Relaxed structures from a DFT study of Be on B's site next to Si on B's site in BN (P63/mmc); at the measured lattice

They can include metastable forms, forms that only their symmetry keeps from distorting, and reference structures, such as a clean host or a free molecule. Many lattices were held, and may come from another functional. Learned potentials proposed many of the starting structures, and made any amorphous part.

A supercell with the defect (82 B, 1 Be, 84 N and 1 Si atoms, charge +1, net moment 1 μB), relaxed in HSE06:
168
Lattice="-8.764 6.5056 -6.661 -8.764 6.5056 6.661 8.764 6.5056 -6.661" pbc="T T T"
N -1.243 13.891 -11.76
Be -1.265 12.326 -11.549
N 0.11 11.738 -11.156
N -0.001 10.115 -8.798
B -1.29 9.375 -8.476
B 1.286 9.376 -8.47
B 0 11.609 -8.488
N -2.503 10.117 -8.366
N 2.5 10.118 -8.359
B -2.511 11.568 -8.364
N -1.252 12.288 -8.366
B -6.263 9.395 -8.322
B -3.765 9.392 -8.328
B 3.763 9.392 -8.323
N -5.009 10.118 -8.321
B -5.011 11.564 -8.325
N -6.26 12.287 -8.32
N -3.755 12.287 -8.328
B -6.262 13.733 -8.309
B -3.758 13.735 -8.322
B -1.254 13.741 -8.327
N -5.008 14.455 -8.314
N -2.504 14.457 -8.326
B -5.01 15.901 -8.306
N -6.261 16.623 -8.289
B 6.228 8.041 -5.071
B -8.714 8.054 -5.072
N -8.737 9.478 -5.065
B -10.01 10.18 -5.054
N -3.729 5.099 -5.013
N -1.243 5.094 -5.012
N 1.242 5.09 -5.012
N 3.722 5.085 -5.01
B -4.971 5.827 -4.988
B -2.485 5.821 -5.014
B 0.001 5.817 -5.009
B 2.486 5.813 -5.013
B 4.984 5.784 -4.988
N -7.476 7.31 -5.03
N -4.982 7.274 -5.021
N -2.488 7.266 -5.014
N 0.005 7.262 -5.01
N 2.501 7.26 -5.014
N 5.011 7.264 -5.035
B -6.223 8.014 -5.044
B -3.733 7.991 -5.02
B -1.241 7.986 -5.01
B 1.253 7.982 -5.009
B 3.752 7.98 -5.024
N -3.736 9.435 -5.024
N -1.242 9.43 -5.015
N 1.252 9.426 -5.014
N 3.753 9.427 -5.024
N -6.235 9.455 -5.049
B 2.497 10.148 -5.012
B -7.48 10.188 -5.045
B -4.979 10.163 -5.034
B -2.489 10.155 -5.015
B 0.004 10.151 -5.002
N -10.012 11.61 -5.019
N -7.493 11.621 -5.018
N -4.983 11.601 -5.031
N -2.49 11.598 -5.015
N 0.002 11.593 -5.008
B -8.751 12.332 -4.98
B -6.229 12.319 -5.025
B -3.735 12.323 -5.021
B -1.244 12.32 -5.008
N -6.223 13.752 -5.003
N -3.734 13.766 -5.02
N -1.245 13.763 -5.009
B -4.976 14.488 -5.006
B -2.488 14.491 -5.015
N -4.962 15.935 -4.996
N 6.172 5.027 -4.887
N -6.213 5.104 -4.887
N -8.756 13.771 -4.875
B -7.463 14.449 -4.855
B -6.187 16.659 -4.851
B -7.446 5.868 -4.818
B -10.049 14.452 -4.845
N -10.137 15.868 -4.633
N -7.379 15.865 -4.644
Si -8.751 16.659 -4.122
B -2.503 2.89 -1.656
B -0.001 2.891 -1.659
N -3.758 3.613 -1.654
N -1.253 3.613 -1.658
N 1.251 3.613 -1.664
B -6.256 5.064 -1.68
B -3.755 5.06 -1.654
B -1.253 5.059 -1.656
B 1.251 5.059 -1.66
N -7.515 5.782 -1.682
N -5.011 5.781 -1.652
N -0.001 5.781 -1.65
B -7.512 7.237 -1.655
N -8.765 7.953 -1.669
B -11.27 9.399 -1.661
B -8.765 9.401 -1.665
N -12.521 10.119 -1.656
N -10.017 10.121 -1.669
N -7.513 10.122 -1.662
B -12.524 11.564 -1.65
B -10.019 11.566 -1.662
B -7.511 11.566 -1.659
N -11.27 12.288 -1.656
N -8.765 12.291 -1.668
N -6.26 12.289 -1.651
B -13.777 13.731 -1.652
B -11.278 13.729 -1.663
B -8.766 13.727 -1.694
B -6.253 13.729 -1.66
N -15.026 14.455 -1.653
N -12.522 14.455 -1.66
N -10.018 14.458 -1.705
N -7.513 14.458 -1.703
N -5.008 14.456 -1.657
N -2.506 5.781 -1.65
B -5.008 7.231 -1.646
B -2.505 7.228 -1.639
B -0.001 7.228 -1.637
N -3.758 7.95 -1.64
N -1.254 7.95 -1.625
N 1.251 7.95 -1.631
N -6.262 7.952 -1.647
B -6.26 9.399 -1.65
B -3.756 9.396 -1.633
B -1.253 9.396 -1.615
B 1.25 9.395 -1.621
N -5.009 10.12 -1.645
N -2.505 10.118 -1.618
N -0.001 10.118 -1.605
B -15.026 11.563 -1.63
B -5.006 11.564 -1.642
B -2.504 11.562 -1.612
B 0 11.562 -1.608
N -13.774 12.287 -1.644
N -3.756 12.287 -1.634
N -1.252 12.286 -1.6
B -3.754 13.731 -1.645
B -1.252 13.732 -1.631
N -2.505 14.456 -1.644
N -2.517 2.963 1.605
B -3.775 3.665 1.629
N -6.269 5.083 1.649
N -3.771 5.096 1.636
B -5.026 5.809 1.646
B -2.519 5.808 1.643
N -5.034 7.244 1.649
N -11.248 9.43 1.641
N -6.287 9.419 1.645
B -12.486 10.159 1.644
B -10.006 10.154 1.648
B -7.525 10.15 1.65
B -7.517 5.81 1.655
N -2.527 7.238 1.674
N -7.521 7.252 1.654
B -8.764 7.981 1.655
B -6.278 7.976 1.65
B -3.79 7.959 1.67
N -8.766 9.425 1.653
N -3.82 9.39 1.682
B -5.047 10.14 1.653
B -2.602 10.122 1.819
N -7.514 5.781 5.041
B -7.513 7.226 5.022
N -8.765 7.95 5.021
